Computed values

crystal & space group & system & method & remark & result \\
\hline
Ir2 Ni1 Si6 & I4/mmm & - & WC & - & N(E) within ~0.2 eV of E$_{F}$ 0.274 states/eV per atom \\
Mo1 Se8 Ta2 & Cmmm & - & PET-OMAD-S (machine-learned potential) & - & K$_{0}$ 74 GPa \\
Li2ClBr & P3m1 & +2% biaxial strain in the (0001) plane, other dimensions held & DFT-PBEsol & without LO-TO splitting & highest phonon wavenumber at q = 0 (without LO–TO splitting) 347 cm⁻¹ \\
W5Mo2 & Fmmm & +1.5% biaxial strain in the (100) plane & DFT-PBE & - & longest W–neighbour distance in the first coordination sphere 2.778 Å; out-of-plane strain ε$_{⊥}$ for the (100) orientation -0.962 % \\
RbAu3O2 & P-3m1 & - & r2SCAN+D3(BJ) & - & directional harmonic mean hole mass ⟨1/m$_{h}$*⟩⁻¹ 0.655 mₑ \\
ordered Ge$_{0.75}$Si$_{0.25}$ & P3m1 & - & Tersoff (force field) & - & mean atomic volume 21.9 Å³/atom \\
molybdenum antimonide & Im$\bar{3}$m & pressure: 2 GPa & WC & doubtful & N(E) within ~0.4 eV of E$_{F}$ 0.715 states/eV per atom \\
Cr2MnP3 & P-3m1 & on the lattice of Cr2MnAs3 & SCAN & - & N(E) within ~0.4 eV of E$_{F}$ 0.442 states/eV per atom; spin polarization around the Fermi energy 28.49 %; largest atomic spin magnetic moment 3.432 μ_B \\
PZO & Pnma & - & LDA (VWN) & doubtful: it includes the strain energy of another functional's geometry & energy relative to the Amm2 phase -7.94 meV atom⁻¹ \\
ordered ZnS$_{0.8}$Se$_{0.2}$ & R3m & uniaxial strain ∥ [0001]: -2% & DFT-PBEsol & - & strain energy 2.998 meV atom⁻¹; σ (uniaxial, tension positive) -2.345 GPa \\
Pb3Si2C3 & Pm & - & PBE+SOC & doubtful: it includes the strain energy of another functional's geometry & heat of formation 0.89 eV per atom \\
In3 N6 Sc2 Y1 & Imm2 & - & PET-OMAD-S (machine-learned potential) & - & heat of formation -0.88 eV per atom \\